Calculations on the tetragonal Au1 Bi2 La1(101) surface (P4/nmm, tetragonal) with r2SCAN+rVV10 yield a vacuum work function of 4.11 eV.

Calculations on the tetragonal Nb3 P1(210) surface (P42/n, tetragonal) with DFT (r2SCAN) yield a vacuum work function of 3.56 eV.

With DFT (r2SCAN), we obtain for the orthorhombic Mn1 Si2 Ti1(100) surface (Pbam, orthorhombic) a vacuum work function of 3.97 eV.

With DFT (r2SCAN), we obtain for the trigonal N1 O2 Zr8(20-21) surface (P-3m1, trigonal) a vacuum work function of 3.54 eV.

With DFT (r2SCAN), we obtain for the hexagonal Ge1 Sr1 Zn1(10-12) surface (P63/mmc, hexagonal) a vacuum work function of 3.46 eV.

With r2SCAN+rVV10, we obtain for the orthorhombic Ge5 Ti6(001) surface (Ibam, orthorhombic) a vacuum work function of 3.61 eV.

Calculations on the tetragonal Al3 Ir4 Li1(112) surface (I4/mmm, tetragonal) with DFT (r2SCAN) yield a vacuum work function of 4.34 eV.

With r2SCAN+rVV10, we obtain for the (111) surface of Y6Al2N (Fm-3m) a vacuum work function of 3.63 eV.